gaseous Cu(OH)(dmap), name: (1-dimethylamino-2-propoxo)(hydroxo)copper | G0W0@ωB97X-D3(BJ)//ωB97X-D3(BJ) (remark: not checked against measurements) | IE of occupied level 7, numbered from the top with degenerate levels merged 10.4 eV | IE of occupied level 8, numbered from the top with degenerate levels merged 10.8 eV | IE of occupied level 9, numbered from the top with degenerate levels merged 10.9 eV | IE of occupied level 10, numbered from the top with degenerate levels merged 11.7 eV | IE of occupied level 11, numbered from the top with degenerate levels merged 11.7 eV | IE of occupied level 12, numbered from the top with degenerate levels merged 11.8 eV